crystal	symmetry	case	functional	remark	result
YSc$_2$In$_2$N$_5$	No. 12	-	MACE-MPA-0 (machine-learned potential)	-	volume 12.7 Å³/atom
MgCdZn4Se6	P3m1	-	r²SCANh	-	calculated band gap 2.06 eV
Mn$_2$CoAl$_2$B$_2$	No. 65	-	SevenNet-0 (machine-learned potential)	doubtful: it relaxed to a cell whose proportions differ from the given one's by over 8%	bulk modulus 200 GPa
Ga$_7$AlTe$_8$	No. 156	on the lattice of Ga7AlSe8	LDA	-	density of states within about 0.4 eV of the Fermi level 0.060 states/eV per atom
Eu<sub>2</sub>H<sub>6</sub>Mn	P-3m1	-	PBEsol+U+SOC	-	net magnetic moment 1.66 μB/atom
Pb3BeSSe3	Cm	-	HSE06	-	calculated band gap 1.48 eV
Nb$_3$Ga$_4$	No. 71	-	PET-OMat-S (machine-learned potential)	-	formation energy -0.17 eV/atom
Ge$_2$S$_2$SeTe	No. 6	-	r²SCAN+D3(BJ)	-	lattice constant a 6.297 Å; lattice constant b 3.410 Å; lattice constant c 6.386 Å; density 5.036 g/cm³; mean distance to the nearest neighbour 2.458 Å; β of the conventional cell 90.07 °
Mn$_6$SiGeC$_2$	No. 121	+3% biaxial strain in the (001) plane	SevenNet-l3i5 (machine-learned potential)	-	volume 11.5 Å³/atom
Ba$_2$SrMgS$_4$	No. 10	-	HSE06	-	calculated smallest direct gap 3.105 eV; hole mass (harmonic mean over directions) 0.568 m_e
Ir$_5$Ni$_2$	No. 139	at 2 GPa	PBEsol+DMFT	-	largest lasting moment of a d shell in the paramagnet 0.184 μB; largest instantaneous moment of a d shell 1.051 μB; mass enhancement of the quasiparticles 1.292
MgCdSi$_2$As$_4$	No. 39	-	PBE0	doubtful: it includes the strain energy of another functional's geometry	energy relative to the I-4 order 55.13 meV/atom